DFT results

formula	space group	method	remark	frequency of the q = 0 transverse optical mode [cm⁻¹]	expt.
tetragonal BiOCl	P4/nmm	PBE+D3	the highest polar mode's	465	-
PbF2	Fm-3m	vdW-DF2	-	109	zone-centre TO phonon = 102 cm⁻¹ (fluorite, 298 K)
rock-salt TiN	Fm-3m	vdW-DF-cx	-	537	-
rock-salt KBr	Fm-3m	optB86b-vdW	-	120	zone-centre TO phonon = 116 cm⁻¹ (single crystal)
Ag2WO4	Pnn2	PBE+D3	the highest polar mode's	855	-
sphalerite-type CdTe	-	MS2	-	137	zone-centre TO phonon = 140 cm⁻¹ (cubic)
B1 LiH	-	PET-OMat, harmonic, on a structure that the potential relaxed and DFT didn't	-	604	zone-centre TO phonon = 590 cm⁻¹ (not a low-temperature value)
B1 CaO	-	BEEF-vdW	-	252	zone-centre TO phonon = 286 cm⁻¹ (cubic, infrared reflectance)